DFT results

formula	system	functional	remark	result
gaseous Ta(CH3O)2I3	-	ωB97X-D3(BJ)	-	dipole moment 0.75 D
gaseous La(NH2)(NMe2)2	name: amidobis(dimethylamido)lanthanum	ωB97M-V without VV10//ωB97X-D3(BJ)	-	dipole moment 0.08 D
gaseous Cu(nacnac)(C2H4)	name: (N,N'-dimethyl-2,4-pentanediiminato)(ethylene)copper	ωB97M-V without VV10//ωB97X-D3(BJ)	-	dipole moment 0.62 D
gaseous Hf(NMe2)3(O2CH)	name: tris(dimethylamido)(formato)hafnium	ωB97M-V without VV10//ωB97X-D3(BJ)	-	dipole moment 0.50 D
gaseous WCp2Cl2	-	ωB97X-D3(BJ)	-	dipole moment 6.63 D
gaseous Sr2(iPr-guan)4	from the crystal, s.g. P-1, 2 f.u./primitive cell	rev-vdW-DF2	-	dipole moment 1.50 D; mean Sr-N bond length 2.647 Å; mean Sr-C bond length 3.135 Å; mean bridged Sr-Sr distance 3.556 Å
gaseous Cr(py)(CO)3	from the crystal with space group P21/c, 4 formula units per primitive cell	rev-vdW-DF2	-	dipole moment 5.26 D; lowest harmonic wavenumber 27 cm-1; mean Cr-C bond length 2.057 Å; mean Cr-N bond length 2.199 Å
gaseous Mo(C6H6)(SiH3)2(CO)2	-	ωB97X-D3(BJ)	-	dipole moment 6.86 D
gaseous Ti(OH)I3	-	ωB97X-D3(BJ)	a structure keeps a stray imaginary mode	dipole moment 2.57 D
gaseous TiC14H33NO4, the monomer of Ti2(dmap)2(OiPr)6	from the crystal with space group P-1, 2 formula units per primitive cell, hypothetical packing copied from the Zr analogue, an ordered model of a disordered crystal	rev-vdW-DF2	-	dipole moment 1.35 D
gaseous MoO2(CH3N(CH3)NH)F	-	ωB97X-D3(BJ)	-	dipole moment 6.31 D
gaseous Hf(CH3O)3Br	-	ωB97X-D3(BJ)	-	dipole moment 3.86 D
gaseous K4(OSiMe3)4	from the crystal, s.g. F-43c, 2 f.u./primitive cell	rev-vdW-DF2	-	dipole moment 0.00 D; lowest harmonic wavenumber 19 cm-1; mean K-O bond length 2.596 Å; mean bridged K-K distance 3.702 Å
gaseous Pt(CH3CH2O)(CH3)2Cp	-	ωB97X-D3(BJ)	-	dipole moment 3.37 D
gaseous Hf(OSi(NH2)3)(MeCp)(CH3)2	-	ωB97X-D3(BJ)	-	dipole moment 2.86 D
gaseous MoO(OH)(SH)Cl2	-	ωB97X-D3(BJ)	-	dipole moment 2.05 D